First-principles data

Ti-W-Al compound TiW₂Al (P4/mmm)
functional: GGA-PBEsol
remark: without LO-TO splitting
ω_max(Γ): 358 cm⁻¹

hafnium titanium tungsten carbide (HfTiWC₂) (R3m)
functional: r²SCAN+SOC
near-Fermi-level density of states (DOS, window half-width ≈ 0.2 eV): 0.229 states/eV per atom